Simulation summary

Calculations on the reaction O-SnMe3* + H2O → O-SnMe2(OH)* + CH4 (co-reactant's ligand exchange; following O-H* + SnMe4 → O-SnMe3* + CH4; the grafted Sn is bonded to one O of the surface) on α-cristobalite SiO2(101) with 4.9 single silanols per nm² (1.63 nm² cell) with transition-state theory on r²SCAN+rVV10 (remark: this method missed its lab check on barriers) yield a log10(r/s⁻¹) per free site from the gas at 1 Torr and 100 °C of -7.6, a log10(r/s⁻¹) per free site from the gas at 1 Torr and 200 °C of -5.5, a log10(r/s⁻¹) per free site from the gas at 1 Torr and 300 °C of -4.2, a log10(r/s⁻¹) per free site from the gas at 1 Torr and 400 °C of -3.2, a log_10 k(100 °C) for barrier crossing by the adsorbed reactant (k in s⁻¹) of -5.9 and a log_10 k(200 °C) for barrier crossing by the adsorbed reactant (k in s⁻¹) of -1.9.